formula	symmetry	case	theory	remark	result
wolframite-type ScNbO4	-	substitutional ruthenium on the scandium site, 1 out of 4	LDA	doubtful: it includes the strain energy of another functional's geometry	ΔE_sub 8.1 eV
olivine CoPO4	-	substitutional nickel on the cobalt site, doped with 25% nickel	r2SCAN+rVV10	not the ground state	total spin moment m_s of the cell 13 μ_B; largest local magnetic moment (spin contribution) 3.030 μ_B
tetragonal Sr3Mg2	P4/mmm, tetragonal	-	r2SCAN	-	electronic DOS in a window of about ±0.4 eV centered on the Fermi energy 0.954 states/eV per atom
trigonal Sc3Ru2Ir(10-10) surface	P-3m1, trigonal	11.7 Å thick layer	r2SCAN	-	electron work function 3.7 eV
trigonal La2Pd6Zn	P-3m1, trigonal	neutral lanthanum vacancy, 27-site supercell	SOGGA11	-	electronic DOS in a window of about ±0.4 eV centered on the Fermi energy 0.436 states/eV per atom
triclinic Cu2CdGeSe2Te2	P1, triclinic	-	PET-MAD-S 1.6 (machine-learned potential)	-	volume per atom 26 Å^3/atom
orthorhombic ZrTiN(100) surface	Pmmn, orthorhombic	9.5 Å thick layer	r2SCAN	-	electronic DOS in a window of about ±0.2 eV centered on the Fermi energy 0.758 states/eV per atom
tetragonal Au6CuIn2	P42/mnm, tetragonal	-	BEEF-vdW	-	electronic DOS in a window of about ±0.4 eV centered on the Fermi energy 0.255 states/eV per atom
hexagonal Ti7FeIn4N4	P-6m2, hexagonal	far configuration	r2SCAN	-	electronic DOS in a window of about ±0.4 eV centered on the Fermi energy 0.482 states/eV per atom; spin polarization near E_F -15.79 %; total spin moment m_s of the cell 5.626 μ_B; largest local magnetic moment (spin contribution) 2.860 μ_B; binding energy E_b of the defect pair (negative for attraction) -0.028 eV
foordite SnNb2O6	-	substitutional vanadium on the niobium site, 1 out of 8	PBEsol	-	ΔE_sub 1.6 eV
tetragonal Rb2GeCl4Br2	I4/mmm, tetragonal	substitutional tellurium on the chlorine site, 1 out of 16	r2SCAN	-	ΔE_sub 2.8 eV
orthorhombic WCrB	Immm, orthorhombic	neutral tungsten-on-chromium antisite defect, 30-site supercell	r2SCAN	-	electronic DOS in a window of about ±0.4 eV centered on the Fermi energy 0.469 states/eV per atom
trigonal ordered Hf0.2Ti0.8Te2	P-3m1, trigonal	neutral titanium-on-tellurium antisite defect (site 4 of 5), 45-atom supercell, referenced to the pure elements	r2SCAN+D3(BJ)	-	E_form 3.5 eV
WCr2	P63/mmc	(10-10) surface, 4.1 Å film	HSE06	-	calculated band gap 0.0 eV
orthorhombic ScCoH3	Cmcm, orthorhombic	neutral hydrogen vacancy (4-fold site), 40-atom supercell, referenced to the pure elements	LDA	doubtful: it includes the strain energy of another functional's geometry	E_form 1.1 eV
AgBS2	C2/c	(001) surface, 9.2 Å film	PBEsol	-	surface energy γ 0.4 J m⁻²
hexagonal CaPtAs	P-6m2, hexagonal	-	r2SCAN	-	volume per atom 21 Å^3/atom
Sr2CaTcO6	I4/m	-	r2SCAN	-	calculated band gap 0.0 eV
ZrRh2	-	(100) film, about 11 Å thick	BEEF-vdW	-	electron work function 4.1 eV
tetragonal La4YCu5(110) surface	P4/mmm, tetragonal	10.0 Å thick layer	PBEsol	-	electron work function 2.9 eV
tetragonal V5Rh4Pd	P4/mmm, tetragonal	substitutional titanium on the vanadium site (site 1 of 3), doped with 10% titanium	HSE06	doubtful: the k-mesh, or the interpolation on it, may be too coarse	electronic DOS in a window of about ±0.4 eV centered on the Fermi energy 0.795 states/eV per atom
monoclinic In4N3P	Pm, monoclinic	substitutional sulfur on the phosphorus site, 1 out of 4	r2SCAN	-	a 6.036 Å; lattice parameter b 3.675 Å; c 6.442 Å; avg. dopant–NN distance (4 neighbors) 2.529 Å; change in average atomic volume 0.383 %
monoclinic ordered Sn0.5Ge0.5SSe	Cm, monoclinic	two-dimensional (2D) nanosheet, thickness of 2 layers	LDA	-	reciprocal of the direction-averaged inverse hole effective mass 0.433 m₀
tetragonal TiTaRuAl5	P4/mmm, tetragonal	neutral hydrogen in an interstitial position, 32-atom supercell, referenced to the pure elements	HSE06	doubtful: it includes the strain energy of another functional's geometry	E_form 0.2 eV
rhombohedral Ba2AgO6I	R-3, rhombohedral	neutral barium vacancy, 40-atom supercell, referenced to the pure elements	r2SCAN	-	E_form 9.2 eV
monoclinic ordered AgBr0.5Cl1.5	Pm, monoclinic	two-dimensional (2D) nanosheet, thickness of 3 layers	LDA	-	cleavage energy E_cl 0.2 J m⁻²
monoclinic Cu2NiSnO4	P2/m, monoclinic	neutral nickel vacancy, 32-site supercell	r2SCAN	-	mean radial shift ⟨Δr⟩ of the defect's first neighbours (negative if inward) 0.207 Å; displacement d_max of the most displaced host atom 0.281 Å
rhombohedral CdCN2(10-10) surface	R-3m, rhombohedral	6.1 Å thick layer	HSE06	-	electron affinity 4.3 eV
orthorhombic Cs2AgCuO4(010) surface	Amm2, orthorhombic	7.8 Å thick layer	r2SCAN	-	calculated min. direct gap 1.087 eV
monoclinic Ga8Ge	C2/m, monoclinic	substitutional zinc on the gallium site (next to 8 Ga and 1 Ge), 1 out of 24	HSE06	doubtful	ΔE_sub 0.0 eV
orthorhombic ZrMoN2(010) surface	Pnma, orthorhombic	7.6 Å thick layer	r2SCAN	-	average nearest-neighbor distance 2.080 Å; distance between the top and bottom atomic planes of the slab 6.108 Å; shortest interatomic distance 1.988 Å
monoclinic MgMnBi2S4Br2(100) surface	C2/m, monoclinic	12.5 Å thick layer	HSE06	not the ground state	largest local magnetic moment (spin contribution) 4.528 μ_B